Calculated properties

At the r²SCAN+rVV10 level, tetragonal P42/nmc HfO2 with Pr substituting 6.25% of the cation sites and charge-compensating vacancies on 1.56% of the O sites (0 GPa, Hf30Pr2O63 quasirandom supercell, single configuration) (remark: this method missed its lab check; the tetragonal cell is distorted, and is tetragonal only on average; the cell is held, and may deform if free; linear only in small fields) shows a mean static permittivity (at fixed strain) of 42.0, a lowest principal static permittivity (at fixed strain) of 20.7, a middle principal static permittivity (at fixed strain) of 39.4 and a highest principal static permittivity (at fixed strain) of 66.1.